Calculated properties

When BiNi2SbO6 (P-1) is calculated with r2SCAN+U+rVV10, the G-modulus is 75 GPa and the E is 192 GPa.
We ran HSE06 on 6H-ZnBa3Sb2O9 and found that its calculated direct gap E_g^dir is 4.09 eV.
We ran r²SCAN on orthorhombic CoHoGe (Pnma, orthorhombic) and found that its enthalpy of formation is -0.66 eV atom⁻¹.
We ran r2SCAN, against HSE06's band edges on Cr on In's site in SrIn2O4 (Pnma) and found that its donor level below the CBM is 1.68 eV and its energy separation between the deepest defect level and the nearest band edge is 1.68 eV.